MgCdTe2 (I-42d)
functional: RPBE
calculated band gap: 1.78 eV

anhydrous sodium sulfate-V, (001) facet, 12.3 Å thin film
functional: HSE06@PBE
calculated band gap: 6.63 eV